Computed values

compound & space group & case & method & result \\
\hline
K2AuBi & Cmcm & - & r²SCAN+rVV10 & density 5.87 g/cm³; energy above competing phases -23 meV/atom; cohesive energy 2.54 eV/atom \\
Y$_{12}$In$_{11}$AsS$_{36}$ & Pm & - & HSE06+D3 & calculated band gap with spin-orbit coupling 2.30 eV; density 3.75 g/cm³; energy above competing phases 139 meV/atom \\
VMo$_{3}$O$_{6}$ & R3 & - & r²SCAN+U & volume 11.6 Å³/atom \\
SrAg$_{2}$Bi$_{2}$ & P4/nmm & (112) surface plane & r²SCAN+rVV10 & work function 4.08 eV \\
BaInSb & P4/nmm & - & r²SCAN+rVV10 & density 5.21 g/cm³; energy above competing phases 193 meV/atom; cohesive energy 3.28 eV/atom; states at Fermi level 0.35 per eV per atom \\
La$_{3}$Al$_{5}$O$_{12}$ garnet & - & interstitial beryllium & the study of a defect (r²SCAN, against HSE06's band edges, with one trapped carrier's self-interaction removed) & defect's formation energy in mid-gap, under the growth that favours it -0.86 eV; interstitial's formation energy in mid-gap, from its element -1.50 eV \\
Hf$_{24}$BAs$_{48}$ & Pm & nonmagnetic calculation & DFT (r2SCAN) & density 9.63 g/cm³; cohesive energy 4.88 eV/atom; states at Fermi level 0.104 per eV per atom \\
V$_{6}$RuGa & P4/mmm & - & DFT (r2SCAN) & volume 13.3 Å³/atom \\
anti-CdI2-type dititanium oxide & - & - & DFT (r2SCAN) & shear modulus 121 GPa; Young's modulus 301 GPa \\
Ga$_{2}$GeTe$_{2}$ & P3m1 & neutral vacancy on the tellurium sublattice & r²SCAN+D4 & change of the net moment by a vacancy 0.00 μB \\
zinc-blende magnesium sulfide & - & (110) surface plane & r²SCAN+rVV10 & ionization energy 6.61 eV \\
Pb3SnTe4 & P4/mmm & - & the RPA on formation and cohesion (on r²SCAN's orbitals) & cohesive energy by the RPA 3.06 eV per atom \\